DFT (PBEsol) predicts that Cd4ZnSe4Te in C2 has a hole effective mass (harmonic mean over directions) of 0.145 mₑ.
DFT (PBEsol) gives Li5CuO4 in P-1 a hole effective mass (harmonic mean over directions) of 2.353 mₑ, a Voigt–Reuss–Hill shear modulus of 42.85 GPa, a Young's modulus (Voigt–Reuss–Hill average) of 108.9 GPa, a Poisson's ratio νH in the Hill approximation of 0.271 and a speed of sound (longitudinal, polycrystalline) of 6.673 km s⁻¹.
r2SCAN+D3(BJ) gives CdBr2 in P6_3mc (remark: doubtful) a hole effective mass (harmonic mean over directions) of 1.328 mₑ.
DFT (PBEsol) gives Cs2CaI4 in I4/mmm a hole effective mass (harmonic mean over directions) of 1.641 mₑ, a Voigt–Reuss–Hill shear modulus of 5.10 GPa, a Young's modulus (Voigt–Reuss–Hill average) of 13.49 GPa, an elastic stiffness c11 of 28.69 GPa and an elastic stiffness c12 of 3.21 GPa.
r2SCAN+D3(BJ)-ATM gives a sheet of SbSeCl in C2/m (1 layer) a hole effective mass (harmonic mean over directions) of 0.761 mₑ.
PBEsol+D3(BJ)+SOC gives La4SiGeBr4 in P2/m (remark: doubtful: the gap is so narrow that the bands may be inverted) a hole effective mass (harmonic mean over directions) of 0.732 mₑ.
DFT (PBEsol) predicts that LuScC3N6 in R3 has a hole effective mass (harmonic mean over directions) of 1.008 mₑ, a Voigt–Reuss–Hill shear modulus of 28.46 GPa, a Young's modulus (Voigt–Reuss–Hill average) of 76.26 GPa, a frequency of the highest optical mode at Γ in the computed cell of 2090 cm⁻¹, an energy of mixing ΔE_mix (reference states: Lu2C3N6 and Sc2C3N6, both in space group R32) of 0.568 meV per atom and a Poisson's ratio νH in the Hill approximation of 0.340.
r2SCAN-L predicts that TiHf3Se8 in P2/m (remark: doubtful: the gap is so narrow that the bands may be inverted) has a hole effective mass (harmonic mean over directions) of 0.233 mₑ.